Calculated properties

Crystal	Space group	System	Functional	Result
Pb3SnS4	C2/m	-	MACE-MPA-0 (machine-learned potential)	ΔE_f -0.51 eV atom⁻¹
ordered PbS₀.₂Se₀.₄Te₀.₄	#71	(100) surface, film 8.8 angstroms in thickness	r2SCAN	ionization potential 4.58 eV